PdNiBa2 (space group R3m); r2SCAN+rVV10; L* value: 72; CIE a*: 3; b*: -2; CIELAB chroma C*: 3
Ga2Pd3Sc (space group P6_3/mmc); DFT (r2SCAN); L* value: 68; CIE a*: 9; b*: -6; CIELAB chroma C*: 11